Simulation summary

According to DFT-PBEsol, the (001) face of monoclinic iron chromium silicide FeCrSi₂ (space group P2₁) (9.0 Å thin film) has a vacuum work function of 4.75 eV. According to Stillinger-Weber (force field), the (110) face of sphalerite-type cadmium telluride (6.8 Å thin film) has a surface energy γ of 0.55 J/m^2. At the DFT-PBE level, a neutral O vacancy defect (site 5 of 8) in orthorhombic ordered Hf₀.₂₅Zr₀.₂₅Ti₀.₅O₂ (space group Pmm2) (24-site supercell) shows a mean outward NN displacement Δr around the defect of 0.037 Å and a maximum host-atom displacement of 0.071 Å. At the DFT-PBE level, the (010) surface of GeSiO4 (space group Pmn21) (17.3 Å film) shows an ionisation energy of 8.29 eV. At the DFT-PBE level, Ca substituting for K (14-fold site) in K2H4PN (space group Pm) (1 in 8) shows a substitution energy E_sub of -0.18 eV. At the MACE-MPA-0 (machine-learned potential) level, a substitutional Mo impurity at the Zr site in orthorhombic ordered Hf₀.₂₅Zr₀.₂₅Ti₀.₅N (space group Pmmm) (1 in every 4 substituted) shows a substitution energy E_sub of 2.39 eV. At the DFT-PBE level, a substitutional Se impurity at the P site (site 2 of 2) in tetragonal ordered AlP₀.₇₅As₀.₂₅ (space group P4̄m2) ((001)-oriented, in-plane biaxial strain of +1.5%, 1 of 12 sites doped) shows a substitution energy E_sub of 0.59 eV. According to PBEsol+D3(BJ), monoclinic In₃AlGa₂S₂Se₄ (space group Cm) has a calculated E_gap of 0.64 eV.